Calculated properties

B4 MgSe, substitutional chlorine impurity at the selenium site, 1 in 18 by WC (remark: doubtful: it includes the strain energy of another functional's geometry) → energy of substitution 1.02 eV